First-principles data

compound	functional	areal energy density of the interface [J m-2]
SiGe(100) contacted by Au	r²SCAN	0.437
CdSe(0001) contacted by Nb	r²SCAN	-0.0327
CaSi2 on Ge(111)	r²SCAN	-0.435
Ti5Ge3 on In2AsP(001)	r²SCAN	0.0924